Simulation summary

- 4H-SiC (P63mc), S on C's site next to vanadium (V, which isn't a vacancy) on Si's site, 4H polytype, charge +1, spin 1, on the quasi-cubic site of C and the quasi-cubic site of Si, about C3v symmetry, nucleus: V with 4 C at 1.98 to 2.48 Å and 1 S at 2.31 Å, part of the defect and with the most spin: HSE06 (remark: transition-metal guests' couplings missed their lab check; the orbital term is left out, and may be large) principal ⁵¹V hyperfine coupling constant of smallest magnitude -11.7 MHz, A(⁵¹V) principal value (second largest in magnitude) -136 MHz, ⁵¹V principal hyperfine parameter Aii of greatest magnitude -136 MHz, core-electron contribution to the ⁵¹V Fermi contact coupling -220 MHz
- hexagonal La2O3 (No. 164), vanadium-for-La substitution, charge 0, spin 1, about C3v symmetry, nucleus: V with 4 O at 1.91 to 1.97 Å, part of the defect and with the most spin: HSE06 (remark: transition-metal guests' couplings missed their lab check; the orbital term is left out, and may be large) principal ⁵¹V hyperfine coupling constant of smallest magnitude -24.1 MHz, A(⁵¹V) principal value (second largest in magnitude) -174 MHz, ⁵¹V principal hyperfine parameter Aii of greatest magnitude -174 MHz, core-electron contribution to the ⁵¹V Fermi contact coupling -232 MHz